Simulation summary

compound	system	method	result
first transition state (TS1) along the pathway by which HF breaks the Ge–Si bond of Ge(SiH3)(OH)2-SiH3 (a cluster representing SiGe) in water	4 further explicit waters, etchant at 1 mol/L, direct path with no adduct; at this point: Ge-F forms and Ge-Si breaks	ωB97M-V/SMD//B3LYP-D4	Wiberg bond order (WBO) of the germanium–silicon bond to the leaving group 0.08; IAO-derived charge of the germanium center 1.34 e; intrinsic atomic orbital (IAO) charge of the departing silicon -0.27 e; Wiberg bond order of the Ge–F bond being formed 0.57
transition state in the aqueous cleavage of the Ge-Si bond of GeH3-SiH3 (a cluster model of SiGe) by water (helped by H3PO4)	3 further explicit waters, etchant at 1 mol/L, direct path with no adduct; at this point: Ge-O forms, Ge-Si breaks and 2 H transfers	ωB97M-V/SMD//B3LYP-D4	Wiberg bond order (WBO) of the germanium–silicon bond to the leaving group 0.28; IAO-derived charge of the germanium center 0.69 e; intrinsic atomic orbital (IAO) charge of the departing silicon 0.10 e; Wiberg bond order of the Ge–O bond being formed 0.42
transition state in the aqueous oxidation of the Ge-Si bond of GeH2(SiH3)-SiH3 (a cluster model of SiGe) by Br2	3 further explicit waters, etchant at 1 mol/L, one-step oxidation; at this point: Ge-Br forms, Si-Br forms, Ge-Si breaks and Br-Br breaks	ωB97M-V/SMD//B3LYP-D4	Wiberg bond order (WBO) of the germanium–silicon bond to the leaving group 0.61; IAO-derived charge of the germanium center 0.14 e; intrinsic atomic orbital (IAO) charge of the departing silicon 0.53 e; Wiberg bond order of the Ge–Br bond being formed 0.32
the second transition state in the aqueous cleavage of the Ge-Si bond of Ge(SiH3)(OH)F-SiH3 (a cluster model of SiGe) by OH⁻	3 further explicit waters, etchant at 1 mol/L, associative path; at this point: Ge-Si breaks	ωB97M-V/SMD//B3LYP-D4	Wiberg bond order (WBO) of the germanium–silicon bond to the leaving group 0.08; IAO-derived charge of the germanium center 1.35 e; intrinsic atomic orbital (IAO) charge of the departing silicon -0.29 e
second transition state in the aqueous oxidation of the Ge-Si bond of Ge(OH)3-SiH3 (a cluster model of SiGe) by H2O2 with F⁻	3 further explicit waters, etchant at 1 mol/L, its parts already together, multistep oxidation; at this point: Ge-Si breaks	ωB97M-V/SMD//B3LYP-D4	Wiberg bond order (WBO) of the germanium–silicon bond to the leaving group 0.68; IAO-derived charge of the germanium center 1.12 e; intrinsic atomic orbital (IAO) charge of the departing silicon 0.76 e